Computed values

Q: What does HSE06 give for Cr on In's site in amorphous InGaZnO4 (mean over sites) (remark: this method failed its lab check; a learned potential made the glass)?
A: The (3+/2+) defect level above the top of the valence band is 0.33 eV, the (3+/2+) defect level below the bottom of the conduction band is 2.37 eV, the (2+/+) defect level above the top of the valence band is 0.81 eV, the (2+/+) defect level below the bottom of the conduction band is 1.89 eV, the (+/0) defect level above the top of the valence band is 1.80 eV and the donor ionization energy (+/0) is 0.89 eV.

Task: estimate the HSE06 result for interstitial Fe in amorphous Ta2O5 (mean over sites) (remark: this method failed its lab check; a learned potential made the glass; the carrier often lies away from the defect).
Answer: (4+/3+) defect level above the top of the valence band 0.77 eV and (4+/3+) defect level below the bottom of the conduction band 4.12 eV

Q: What does HSE06 give for substitutional titanium on the tin site in zinc-tin-oxygen glass (20 at.% Zn, 20 at.% Sn and 60 at.% O) (mean over sites) (remark: this method failed its lab check; a learned potential made the glass)?
A: The (+/0) defect level above the top of the valence band is 0.56 eV and the donor ionization energy (+/0) is 1.95 eV.

Q: What does HSE06 give for hydrogen at an interstitial site in zirconium-silicon-oxygen glass (16.7 at.% Zr, 16.7 at.% Si and 66.7 at.% O) (mean over sites) (remark: this method failed its lab check; a learned potential made the glass)?
A: The (+/−) defect level above the top of the valence band is 4.23 eV and the (+/−) defect level below the bottom of the conduction band is 1.33 eV.

Task: estimate the HSE06 result for substitutional carbon on the oxygen site in hafnium-silicon-oxygen glass (16.7 at.% Hf, 16.7 at.% Si and 66.7 at.% O) (mean over sites) (remark: this method failed its lab check; a learned potential made the glass).
Answer: (−/2−) defect level above the top of the valence band 3.57 eV, (−/2−) defect level below the bottom of the conduction band 2.37 eV, (+/−) defect level above the top of the valence band 3.30 eV, (+/−) defect level below the bottom of the conduction band 2.64 eV, (0/2−) defect level above the top of the valence band 3.53 eV and (0/2−) defect level below the bottom of the conduction band 2.41 eV

Task: estimate the r²SCAN result for aluminum at an interstitial site in lanthanum-oxygen glass (40 at.% La and 60 at.% O) (mean over sites) (remark: the same calculation in HSE06 failed its lab check; a learned potential made the glass).
Answer: (3+/2+) defect level above the top of the valence band 3.12 eV, (2+/+) defect level above the top of the valence band 3.24 eV and (3+/+) defect level above the top of the valence band 3.18 eV

Task: estimate the HSE06 result for substitutional germanium on the tellurium site in tellurium-oxygen glass (33.3 at.% Te and 66.7 at.% O) (mean over sites) (remark: this method failed its lab check; a learned potential made the glass; the carrier often lies away from the defect).
Answer: (0/2−) defect level above the top of the valence band 2.37 eV and (0/2−) defect level below the bottom of the conduction band 1.56 eV

Q: What does HSE06 give for Hf on Si's site in amorphous Si3N4 (mean over sites) (remark: this method failed its lab check in oxides; a learned potential made the glass; the carrier often lies away from the defect)?
A: The (+/0) defect level above the top of the valence band is 0.49 eV, the donor ionization energy (+/0) is 3.72 eV, the acceptor ionization energy (0/−) is 3.11 eV and the (0/−) defect level below the bottom of the conduction band is 1.10 eV.

Task: estimate the HSE06 result for substitutional gallium on the zirconium site in zirconium-oxygen glass (33.3 at.% Zr and 66.7 at.% O) (mean over sites) (remark: this method failed its lab check; a learned potential made the glass).
Answer: (−/3−) defect level above the top of the valence band 4.57 eV and (−/3−) defect level below the bottom of the conduction band 0.64 eV

Task: estimate the HSE06 result for substitutional selenium on the oxygen site in aluminum-oxygen glass (40 at.% Al and 60 at.% O) (mean over sites) (remark: this method failed its lab check; a learned potential made the glass; the carrier often lies away from the defect; often metastable).
Answer: acceptor ionization energy (0/−) 5.60 eV and (0/−) defect level below the bottom of the conduction band -0.13 eV

Q: What does HSE06 give for substitutional gadolinium on the silicon site in silicon-oxygen glass (33.3 at.% Si and 66.7 at.% O) (mean over sites) (remark: this method failed its lab check; a learned potential made the glass; HSE06 spreads holes too much in silica)?
A: The acceptor ionization energy (0/−) is 2.05 eV and the (0/−) defect level below the bottom of the conduction band is 5.44 eV.

Q: What does r²SCAN give for substitutional silicon on the hafnium site in hafnium-oxygen glass (33.3 at.% Hf and 66.7 at.% O) (mean over sites) (remark: the same calculation in HSE06 failed its lab check; a learned potential made the glass)?
A: The (+/0) defect level above the top of the valence band is 0.29 eV, the acceptor ionization energy (0/−) is 4.16 eV, the (−/2−) defect level above the top of the valence band is 3.65 eV and the (0/2−) defect level above the top of the valence band is 3.90 eV.

Task: estimate the HSE06 result for substitutional sulfur on the oxygen site in zirconium-aluminum-oxygen glass (18.2 at.% Zr, 18.2 at.% Al and 63.6 at.% O) (mean over sites) (remark: this method failed its lab check; a learned potential made the glass).
Answer: (2+/+) defect level above the top of the valence band 2.72 eV, (2+/+) defect level below the bottom of the conduction band 2.55 eV, (+/0) defect level above the top of the valence band 1.50 eV, donor ionization energy (+/0) 3.77 eV, (2+/0) defect level above the top of the valence band 2.11 eV and (2+/0) defect level below the bottom of the conduction band 3.16 eV

Task: estimate the HSE06 result for substitutional indium on the aluminum site in aluminum-silicon-oxygen glass (25 at.% Al, 12.5 at.% Si and 62.5 at.% O) (mean over sites) (remark: this method failed its lab check; a learned potential made the glass; HSE06 spreads holes too much in silica).
Answer: acceptor ionization energy (0/−) 4.64 eV, (0/−) defect level below the bottom of the conduction band 1.10 eV, (−/2−) defect level above the top of the valence band 4.13 eV, (−/2−) defect level below the bottom of the conduction band 1.61 eV, (0/2−) defect level above the top of the valence band 4.39 eV and (0/2−) defect level below the bottom of the conduction band 1.35 eV

Q: What does r²SCAN give for substitutional gold on the titanium site in titanium-oxygen glass (33.3 at.% Ti and 66.7 at.% O) (mean over sites) (remark: the same calculation in HSE06 failed its lab check; a learned potential made the glass)?
A: The acceptor ionization energy (0/−) is 0.58 eV, the (−/2−) defect level above the top of the valence band is 2.16 eV, the (2−/3−) defect level above the top of the valence band is 1.62 eV and the (−/3−) defect level above the top of the valence band is 1.89 eV.

Task: estimate the HSE06 result for silver at an interstitial site in silicon-nitrogen-oxygen glass (36.4 at.% Si, 18.2 at.% N and 45.5 at.% O) (mean over sites) (remark: this method failed its lab check in oxides; a learned potential made the glass; HSE06 spreads holes too much in silica; often metastable; the carrier often lies away from the defect).
Answer: (2+/+) defect level above the top of the valence band -0.47 eV and (2+/+) defect level below the bottom of the conduction band 5.93 eV